DFT results

strontium aluminum telluride (SrAl$_{2}$Te$_{4}$) [P4/nbm], -2% biaxial strain in the (110) plane by r2SCAN meta-GGA → a-axis lattice constant 8.351 angstrom, unit-cell parameter c 6.604 angstrom, ρ 4.704 g cm⁻³, average distance from each atom to its closest neighbor 2.743 angstrom, shortest Sr nearest-neighbour distance 3.475 angstrom, longest Sr–neighbour distance in the first coordination sphere 3.531 angstrom
Li2H4O2BrI [Pmm2], -0.5% uniaxial strain along [001] by r2SCAN meta-GGA → a-axis lattice constant 4.218 angstrom, b-axis lattice constant 6.200 angstrom, unit-cell parameter c 5.433 angstrom, ρ 3.000 g cm⁻³, average distance from each atom to its closest neighbor 1.498 angstrom, shortest Li nearest-neighbour distance 2.031 angstrom